Relaxed structures from a DFT study of the reaction SiH(NMe2)3 → SiH(NMe2)2* + NMe2* (dissociative adsorption) on bare wurtzite ZnO(10-10)

They can include metastable forms and reference structures, such as a clean host or a free molecule. Learned potentials proposed many of the starting structures, and made any amorphous part.

A slab (C6H19N3O64SiZn64), relaxed in r2SCAN+rVV10 with the first 64 atoms held:
157
Lattice="12.9027 0 0 0 10.3924 0 0 0 27.5" pbc="T T F"
O 1.611 1.972 6
O 4.837 1.972 6
O 8.062 1.972 6
O 11.288 1.972 6
O 1.611 7.168 6
O 4.837 7.168 6
O 8.062 7.168 6
O 11.288 7.168 6
Zn 1.607 0.163 6.344
Zn 4.833 0.163 6.344
Zn 8.059 0.163 6.344
Zn 11.284 0.163 6.344
Zn 1.607 5.359 6.344
Zn 4.833 5.359 6.344
Zn 8.059 5.359 6.344
Zn 11.284 5.359 6.344
Zn 3.224 2.578 6.815
Zn 6.45 2.578 6.815
Zn 9.676 2.578 6.815
Zn 12.901 2.578 6.815
Zn 3.224 7.774 6.815
Zn 6.45 7.774 6.815
Zn 9.676 7.774 6.815
Zn 12.901 7.774 6.815
O 3.22 4.541 6.964
O 6.446 4.541 6.964
O 9.672 4.541 6.964
O 12.897 4.541 6.964
O 3.22 9.737 6.964
O 6.446 9.737 6.964
O 9.672 9.737 6.964
O 12.897 9.737 6.964
O 0.003 1.941 8.765
O 3.228 1.941 8.765
O 6.454 1.941 8.765
O 9.68 1.941 8.765
O 0.003 7.137 8.765
O 3.228 7.137 8.765
O 6.454 7.137 8.765
O 9.68 7.137 8.765
Zn -0.001 5.179 8.878
Zn 3.225 5.179 8.878
Zn 6.45 5.179 8.878
Zn 9.676 5.179 8.878
Zn -0.001 10.376 8.878
Zn 3.225 10.376 8.878
Zn 6.45 10.376 8.878
Zn 9.676 10.376 8.878
Zn 1.616 2.556 9.675
Zn 4.841 2.556 9.675
Zn 8.067 2.556 9.675
Zn 11.293 2.556 9.675
Zn 1.616 7.752 9.675
Zn 4.841 7.752 9.675
Zn 8.067 7.752 9.675
Zn 11.293 7.752 9.675
O 1.612 4.53 9.758
O 4.838 4.53 9.758
O 8.064 4.53 9.758
O 11.289 4.53 9.758
O 1.612 9.726 9.758
O 4.838 9.726 9.758
O 8.064 9.726 9.758
O 11.289 9.726 9.758
O 1.584 7.133 11.542
O 4.847 7.116 11.534
O 1.587 1.924 11.556
O 4.866 1.92 11.553
O 8.076 1.928 11.565
O 11.291 1.952 11.566
Zn 1.626 5.173 11.637
Zn 4.834 5.153 11.646
Zn 8.043 5.188 11.636
Zn 11.301 5.186 11.631
O 8.036 7.163 11.603
O 11.321 7.157 11.59
Zn 1.609 10.341 11.624
Zn 4.866 10.335 11.642
Zn 8.053 10.34 11.633
Zn 11.293 10.373 11.607
Zn 3.231 2.532 12.414
Zn 0.001 2.615 12.439
Zn 6.46 2.585 12.448
Zn 9.677 2.607 12.432
Zn 3.221 7.783 12.429
Zn 9.69 7.782 12.441
O 3.222 4.481 12.512
O 9.676 4.563 12.54
Zn 6.374 7.748 12.549
O 3.227 9.746 12.493
O 12.875 9.726 12.524
O 6.455 4.544 12.575
O -0.001 4.568 12.571
Zn 0.045 7.751 12.565
O 6.473 9.714 12.562
O 9.699 9.754 12.55
O 3.214 7.09 14.199
O 3.22 1.865 14.313
Zn 9.622 0.019 14.392
O 6.489 1.897 14.354
O 12.869 1.937 14.359
O 9.706 1.978 14.374
Zn 3.235 5.18 14.43
O 9.671 7.192 14.363
Zn 0.118 10.36 14.358
Zn 0.07 5.233 14.5
Zn 6.398 5.194 14.532
Zn 9.65 5.204 14.454
O 0.096 7.215 14.493
O 6.308 7.158 14.484
Zn 3.241 10.263 14.451
Zn 6.437 10.301 14.511
Zn 1.639 2.715 14.931
Zn 4.832 2.675 14.931
Zn 7.977 7.902 14.938
Zn 8.054 2.793 14.955
Zn 11.311 2.863 14.961
Zn 11.307 7.626 15.244
O 1.635 4.515 15.307
O 4.808 4.478 15.302
O 8.059 4.601 15.322
O 11.296 4.681 15.321
O 1.607 9.725 15.271
O 4.843 9.719 15.296
O 8.113 9.724 15.314
Zn 1.819 7.816 15.433
Zn 4.613 7.818 15.446
O 11.301 9.848 15.4
N 3.197 7.563 16.928
H 8.855 0.374 16.987
H 3.202 5.447 17.021
Si 11.575 9.768 17.016
H 9.09 8.398 17.247
N 11.171 8.017 17.268
H 3.189 9.63 17.339
H 0.094 9.878 17.385
H 9.272 2.005 17.582
H 9.537 6.705 17.578
C 3.211 6.31 17.685
H 0.266 7.438 17.659
C 9.347 0.926 17.791
C 9.805 7.749 17.761
N 10.741 0.535 17.934
H 11.963 6.159 17.871
C 3.201 8.682 17.873
C 12.161 7.223 18.022
H 2.335 6.238 18.349
H 4.104 6.245 18.322
H 2.324 8.642 18.538
H 4.094 8.653 18.514
H 8.793 0.74 18.72
H 9.734 7.95 18.835
H 11.349 2.307 18.897
C 11.4 1.221 19.037
H 12.449 0.934 19.1
H 12.121 7.45 19.093
H 10.919 0.985 19.994
